DFT results

With r²SCAN, we obtain for the (110) surface of MgRuGa in I4mm (11.2 Å film) a density of states within about 0.2 eV of the Fermi level of 0.545 states/eV per atom.

Calculations on the (001) facet of Ni₈Ga₂Sb in #12 (film thickness 16.4 Å) with HSEsol yield a density of states within about 0.2 eV of the Fermi level of 0.461 states/eV per atom.

Calculations on the (100) surface of WPd3 in Pmmn (6.8 Å film) with r2SCAN+SOC yield a density of states within about 0.2 eV of the Fermi level of 0.818 states/eV per atom.

With PBEsol, we obtain for the (0001) facet of Pt₃Cu₂ in #166 (film thickness 10.8 Å) a density of states within about 0.2 eV of the Fermi level of 0.963 states/eV per atom.